Calculated properties

GW (G0W0@r2SCAN) run on InGa3NP2As (space group Pmm2, No. 25), (001) in-plane biaxial strain of +1.5% finished: calculated band gap = 0.7 eV
DD-r2SCANH run on BaHSBr (space group P6_3mc, No. 186) finished: calculated smallest direct gap = 6.467 eV